r2SCAN + spin-orbit coupling run on RuAsP (Pmn21), holes (remark: The undoped crystal's own electrons and holes change the coefficient by 10 μV/K or more up to 10¹⁹ per cm³ at 600 K and up to 10²⁰ at 900 K, and the second set's often at heavier doping and lower temperature too. Those values hang on the gap, and on giving electrons and holes the same relaxation time. r2SCAN usually makes a gap too narrow. HSE06 gives these bands a gap of 0.95 eV) finished: Seebeck coefficient at 300 K (doping 1e+18 per cm³) = 528 μV/K, Seebeck coefficient at 300 K (doping 1e+19 per cm³) = 335 μV/K, Seebeck coefficient at 300 K (doping 1e+20 per cm³) = 174 μV/K, Seebeck coefficient at 300 K (doping 1e+21 per cm³) = 78 μV/K
HSE06 + spin-orbit coupling run on trigonal InSiS3 (P-31m, #162), n-type carriers finished: Seebeck coefficient at 300 K (doping 1e+18 per cm³) = -304 μV/K, Seebeck coefficient at 300 K (doping 1e+19 per cm³) = -128 μV/K, Seebeck coefficient at 300 K (doping 1e+20 per cm³) = -36 μV/K
HSE06 + spin-orbit coupling run on monoclinic MgPSeS2 (C2/m, #12), hole carriers finished: Seebeck coefficient at 300 K (doping 1e+18 per cm³) = 598 μV/K, Seebeck coefficient at 300 K (doping 1e+19 per cm³) = 401 μV/K, Seebeck coefficient at 300 K (doping 1e+20 per cm³) = 216 μV/K, Seebeck coefficient at 300 K (doping 1e+21 per cm³) = 73 μV/K
r2SCAN + spin-orbit coupling run on monoclinic Ba2SiSe3S (P2_1/m, #11), hole carriers finished: Seebeck coefficient at 300 K (doping 1e+18 per cm³) = 578 μV/K, Seebeck coefficient at 300 K (doping 1e+19 per cm³) = 381 μV/K, Seebeck coefficient at 300 K (doping 1e+20 per cm³) = 193 μV/K, Seebeck coefficient at 300 K (doping 1e+21 per cm³) = 41 μV/K